First-principles data

Q: What does DFT (PBEsol) give for the (110) surface of Li9Al4 (P-1) (4.3 Å film)?
A: The work function Φ is 3.0 eV.

Task: estimate the DFT (PBEsol) result for the (0001) surface of Cu2ZrP2 (P-3m1) (12.2 Å film).
Answer: work function Φ 4.7 eV

Q: What does DFT-LDA give for the (100) surface of Ni2Au (C2/m) (6.5 Å film)?
A: The work function Φ is 5.3 eV.

Task: estimate the DFT (PBEsol) result for a two-dimensional crystal of ZrTaS4 (#10) (2-layer stack).
Answer: work function Φ 5.4 eV

Task: estimate the r2SCAN meta-GGA result for a (10-10)-oriented L11 CuPt surface (#166) (slab thickness = 5.5 Å).
Answer: work function Φ 5.1 eV

Q: What does DFT (PBE) give for a (001)-oriented ullmannite NiSbS surface (slab thickness = 6.0 Å)?
A: The work function Φ is 4.5 eV.

Task: estimate the DFT (PBE) result for a (11-20)-oriented Nb3CN2 surface (#187) (slab thickness = 7.5 Å).
Answer: work function Φ 4.0 eV

Task: estimate the DFT (PBE) result for a (010)-cut slab of SnGeO4 (thickness ≈ 7 Å, indices referred to the ordered cell, S substituted for the outermost O).
Answer: work function Φ 5.6 eV

Task: estimate the DFT (PBEsol) result for a (001)-cut slab of NbC (approx. thickness 9 Å, Hf instead of the outermost Nb).
Answer: work function Φ 3.6 eV

Q: What does r2SCAN+rVV10 give for a (110)-oriented D03-ordered CoFe3 surface (slab thickness = 8.0 Å)?
A: The work function Φ is 5.0 eV.

Q: What does r2SCAN meta-GGA give for a (110)-oriented Pb4InTe5 surface (#139) (slab thickness = 12.8 Å)?
A: The work function Φ is 4.2 eV.

Task: estimate the DFT (PBE) result for the (11-20) surface of LuAuGe (P63mc) (6.5 Å film) (remark: doubtful).
Answer: work function Φ 4.1 eV